First-principles data

Calculations on Pt5Se4(001) [P21/c]/PtGe2(101) [Pnnm] with r²SCAN+rVV10 yield a work of separation W_sep of 1.38 J/m², a closest atomic contact across the interface of 2.49 angstrom and a junction contact potential of 0.56 eV.
Calculations on the junction between Cd0.3125Mg0.6875S0.0625Se0.9375 and Cd0.5Mg0.5S0.4375Se0.5625, coherently strained to (001)-oriented InP with HSE06+SOC yield a band offset CBM(Cd0.5Mg0.5S0.4375Se0.5625) − CBM(Cd0.3125Mg0.6875S0.0625Se0.9375) of -0.214 eV, a band offset VBM(Cd0.3125Mg0.6875S0.0625Se0.9375) − VBM(Cd0.5Mg0.5S0.4375Se0.5625) of 0.107 eV, a computed bandgap of Cd0.3125Mg0.6875S0.0625Se0.9375 of 2.717 eV and a computed bandgap of Cd0.5Mg0.5S0.4375Se0.5625 of 2.609 eV.
With r²SCAN+rVV10, we obtain for Nb(110) [Im-3m]/As2Te3(201) [C2/m] (remark: this method failed a lab check: work of separation) a work of separation W_sep of 2.72 J/m².
Calculations on Al0.375Ga0.625As0.6875P0.3125/GaAs on GaAs(110) with HSE06+SOC yield a band offset CBM(GaAs) − CBM(Al0.375Ga0.625As0.6875P0.3125) of -0.323 eV, a band offset VBM(Al0.375Ga0.625As0.6875P0.3125) − VBM(GaAs) of -0.318 eV, a computed bandgap of Al0.375Ga0.625As0.6875P0.3125 of 1.945 eV and a computed bandgap of GaAs of 1.304 eV.